Q: What does GAM give for Zn4MgSSe4 in I-4m2, No. 119 (on the lattice of CdZn4SSe4)?
A: The average electron effective mass is 0.13 m0.

Task: estimate the DFT (PBEsol) result for BaZrPbO5 in C2/c (+1% biaxial strain in the (100) plane, other dimensions held).
Answer: average electron effective mass 0.36 m0